Formula	Symmetry	System	Theory	Remark	Result
the gas-phase reaction Al(CH3CH(CH2)CH3)2Br → Al(CH3CH(CH2)CH3)(CH3)Br + CH3CHCH2	-	-	transition-state theory on PBE0-D3(BJ) with Lindemann falloff	the same calculation in ωB97M-V missed its lab check on main-group rates	log10 of the rate constant in s⁻¹ (300 °C, in 100 Pa of N2) -0.4
substitutional B on the Se site in freestanding 2H-MoSe2 monolayer	-	-	r2SCAN+rVV10	-	most stable charge with Fermi level in mid gap -1 e
intermetallic BaAu5	P6/mmm, No. 191	r2SCAN structure	GGA-PBEsol	-	mean Fermi velocity 7.72 ×10⁵ m/s
amorphous SiO2 with 4.1 OH per 100 Å² of surface	-	chlorotrimethylsilane adsorbed, 1.45 nm² cell	transition-state theory on rev-vdW-DF2//r2SCAN+rVV10	not checked against measurements; one patch of a glass that a learned potential made; the slab has a lower form	Arrhenius activation energy of molecular desorption (250 °C) 0.71 eV; log10 of the rate constant of molecular desorption in s⁻¹ (150 °C) 7.8; log10 of the rate constant of molecular desorption in s⁻¹ (250 °C) 9.4; log10 of the rate constant of molecular desorption in s⁻¹ (350 °C) 10.5; log10 of the rate constant of molecular desorption in s⁻¹ (450 °C) 11.2